O vacancy in a stack of amorphous Ta2O5 sandwiched between TiN(001) electrodes, 2.1 Å from the outermost electrode layer at interface 2, site with 2 Ta + 1 Ti nearest neighbours, areal density 8.6×10¹³ cm⁻² by LAK (remark: one site in one model; not checked against measurements) -> formation energy at the electrode's Fermi level (against O2 molecules) 6.28 eV, scavenging energy to move this site's O into the electrode (negative if favourable) (on an inner site of the electrode's N, which is pushed towards the interface or into it) 6.83 eV, scavenging energy to move this site's O into the electrode (negative if favourable) (in a vacancy of N that the electrode already has) 1.66 eV, energy to move this site's O to the nearer interface (negative if favourable) 3.39 eV
B interstitial in a TiN(001)/amorphous HfO2/TiN(001) stack containing 5.2 additional O per nm², 2.4 angstrom from the electrode's outer atomic plane at interface no. 1, 8.6×10¹³ per square centimetre by r2SCAN meta-GGA (remark: one site in one model; includes a wider rearrangement of the stack; not checked against measurements) -> formation energy at the electrode's Fermi level (against α-rhombohedral B) -1.56 eV
O vacancy in Mo(110)/m-HfO2(010)/Mo(110), distance to the outermost electrode plane 4.0 Å, interface 1, in HfO2 (monoclinic), coordination 4 Hf, sheet density 9.4×10¹³ cm⁻² by r2SCAN meta-GGA (remark: one site in one model; not checked against measurements) -> formation energy at the electrode's Fermi level (against O2 molecules) 6.63 eV, scavenging energy to move this site's O into the electrode (negative if favourable) (between the electrode's inner atoms) 5.85 eV, energy to move this site's O to the nearer interface (negative if favourable) 1.94 eV
interstitial H in a stack of monoclinic HfO2(010) between W(110) electrodes with 5.6 more O per nm², interface 1, 3.3 Å on the electrode side, density per area 9.4×10¹³ cm⁻² by HSE06 hybrid DFT (remark: one site in one model; not checked against measurements) -> formation energy at the electrode's Fermi level (against H2 molecules) 0.79 eV
N vacancy in an m-HfO2(001) stack contacted on both sides by TaN(001) electrodes, outermost electrode layer at interface 1, site coordinated by 5 Ta, 7.5×10¹³ cm⁻² by LAK (remark: one site in one model; not checked against measurements) -> formation energy at the electrode's Fermi level (against N2 molecules) 2.34 eV
O on C's site in a stack of monoclinic HfO2(001) between TaC(001) electrodes, within the electrode, d = 4.4 Å from interface 1, site with 6 Ta bonds, 7.5×10¹³ cm^-2 by LAK (remark: one site in one model; not checked against measurements) -> formation energy at the electrode's Fermi level (against O2 molecules and graphite) -2.53 eV
H substituting for O in an orthorhombic Hf0.5Zr0.5O2 stack between TiN(111) electrodes with 5.6 nm⁻² excess O, 1.2 Å from the outermost electrode layer at interface 2, site with 3 Ti + 1 Zr nearest neighbours, areal density 6.3×10¹³ cm⁻² by DFT (PBEsol) (remark: one site in one model; not checked against measurements) -> formation energy at the electrode's Fermi level (against H2 molecules and O2 molecules) 4.78 eV
Y_Al in the Mo(110)/a-Al2O3/Mo(110) stack, site 2.7 Å from the electrode's outer plane (interface 1), 4 O neighbours, 8.9×10¹³ /cm² by r2SCAN meta-GGA (remark: one site in one model; includes a wider rearrangement of the stack; not checked against measurements) -> formation energy at the electrode's Fermi level (against hcp Y and fcc Al) -1.08 eV
V_N in a monoclinic-ZrO2(010) stack between TiN(001) electrodes, outermost electrode layer at interface 1, site coordinated by 5 Ti, 9.2×10¹³ cm⁻² by DFT (PBEsol) (remark: one site in one model; not checked against measurements) -> formation energy at the electrode's Fermi level (against N2 molecules) 2.60 eV
oxygen vacancy in a metal-insulator-metal structure with amorphous HfO2 and Ru(0001) electrodes, 2.3 Å from the outermost electrode layer at interface 2, site with 3 Hf + 1 Ru nearest neighbours, areal density 10.5×10¹³ cm⁻² by DFT (PBEsol) (remark: one site in one model; the defect moves or rebonds away from this site; includes another atom's leaving its site; not checked against measurements) -> formation energy at the electrode's Fermi level (against O2 molecules) 3.81 eV, scavenging energy to move this site's O into the electrode (negative if favourable) (between the electrode's inner atoms) 4.60 eV, energy to move this site's O to the nearer interface (negative if favourable) 0.61 eV
La substituting for Al in a stack of amorphous Al2O3 sandwiched between TiN(001) electrodes, site 3.0 Å from the electrode's outer plane (interface 1), 4 O neighbours, 8.6×10¹³ /cm² by HSE06 hybrid DFT (remark: one site in one model; includes a wider rearrangement of the stack; a hybrid's energy for a metal is a doubtful reference; not checked against measurements) -> formation energy at the electrode's Fermi level (against double hcp La and fcc Al) -0.77 eV
F interstitial in a Ti3AlC(001)/monoclinic HfO2(001)/Ti3AlC(001) stack, 2.0 angstrom from the electrode's outer atomic plane at interface no. 1, 7.5×10¹³ per square centimetre by r2SCAN meta-GGA (remark: one site in one model; not checked against measurements) -> formation energy at the electrode's Fermi level (against F2 molecules) -5.15 eV